{"compound": "As4 Mg2 Sr3", "space_group": "#12", "method": "r2SCAN+rVV10", "V_zz at the Mg nucleus [×10²¹ V/m²]": -0.61, "η of the EFG at Mg": 0.79, "absolute value of eQV_zz/h at the magnesium nucleus [MHz]": 2.94, "maximum magnesium nuclear quadrupole resonance (NQR) frequency [MHz]": 0.805}
{"compound": "Ba2 Ir1 O6 Ru1", "space_group": "#166", "method": "r2SCAN meta-GGA", "V_zz at the Ru nucleus [×10²¹ V/m²]": -0.71, "η of the EFG at Ru": 0.00, "absolute value of eQV_zz/h at the ruthenium nucleus [MHz]": 7.93, "maximum ruthenium nuclear quadrupole resonance (NQR) frequency [MHz]": 2.38}
{"compound": "Pb2Cu(OH)2Cl3", "space_group": "I41/acd", "method": "r2SCAN+rVV10", "V_zz at the Pb nucleus [×10²¹ V/m²]": -28.0, "η of the EFG at Pb": 0.07, "V_zz at the Cu nucleus [×10²¹ V/m²]": -2.01, "η of the EFG at Cu": 0.39, "absolute value of eQV_zz/h at the copper nucleus [MHz]": 10.7, "maximum copper nuclear quadrupole resonance (NQR) frequency [MHz]": 5.47}
{"compound": "ordered AgGa0.5Al0.5O2", "space_group": "#82", "method": "r2SCAN meta-GGA", "V_zz at the Ga nucleus [×10²¹ V/m²]": -0.27, "η of the EFG at Ga": 0.00, "absolute value of eQV_zz/h at the gallium nucleus [MHz]": 1.12, "maximum gallium nuclear quadrupole resonance (NQR) frequency [MHz]": 0.559, "V_zz at the Al nucleus [×10²¹ V/m²]": 0.012, "η of the EFG at Al": 0.00}
{"compound": "Bi6 O18 Te1 Ti3", "space_group": "#1", "method": "r2SCAN meta-GGA", "V_zz at the Te nucleus [×10²¹ V/m²]": -5.00, "η of the EFG at Te": 0.32}
{"compound": "Ag1 Cu5 Zn2", "space_group": "#38", "method": "r2SCAN meta-GGA", "V_zz at the Ag nucleus [×10²¹ V/m²]": -1.75, "η of the EFG at Ag": 0.22}
{"compound": "Ag2 Ga1 Zn3", "space_group": "#2", "method": "r2SCAN meta-GGA", "V_zz at the Ga nucleus [×10²¹ V/m²]": -1.94, "η of the EFG at Ga": 0.19, "absolute value of eQV_zz/h at the gallium nucleus [MHz]": 8.02, "maximum gallium nuclear quadrupole resonance (NQR) frequency [MHz]": 4.03}
{"compound": "Ag3 Ba1 Si1", "space_group": "#129", "method": "r2SCAN meta-GGA", "V_zz at the Ba nucleus [×10²¹ V/m²]": -0.79, "η of the EFG at Ba": 0.00, "absolute value of eQV_zz/h at the barium nucleus [MHz]": 4.49, "maximum barium nuclear quadrupole resonance (NQR) frequency [MHz]": 2.24, "V_zz at the Si nucleus [×10²¹ V/m²]": 2.18, "η of the EFG at Si": 0.00}